Computed values

| Compound | Symmetry | System | Method | Remark | Highest optical phonon frequency at Γ [cm-1] |
|---|---|---|---|---|---|
| Mg₂V₂O₇ | C2/m, #12 | under biaxial strain of -1.5% in the (100) plane | r²SCAN+D3(BJ) | without LO-TO splitting | 952 |
| MgCdHg₃S₅ | R3m, #160 | under biaxial strain of -4.5% in the (10-10) plane | PET-MAD-S 1.6 (machine-learned potential) | without LO-TO splitting | 374 |
| LaIn₂Al | P4/mmm, #123 | - | PBEsol | without LO-TO splitting | 204 |
| NbAg₄ | I4/m, #87 | - | MACE-MPA-0 (machine-learned potential) | without LO-TO splitting | 166 |
| LiZn₂InO₄ | I-42m, #121 | - | HSE06 | without LO-TO splitting | 601 |
| KNa₂Au₃SbAs | R3m, #160 | - | SOGGA | without LO-TO splitting | 228 |
| In₂Al₃P₄Sb | R3m, #160 | - | HSE06 | without LO-TO splitting | 452 |
| MgPb2SSe2 | P-3m1 | - | r²SCAN | without LO-TO splitting | 260 |